First-principles data

[HSE] diamond cubic silicon (Fd-3m), pair made of interstitial Cr and substitutional In, q = 0, S = 5/2, approximately C_3v symmetry: sum of Cr atomic spin populations = 4.02 electrons, sum of In atomic spin populations = 0.05 electrons, sum of Si atomic spin populations = 0.93 electrons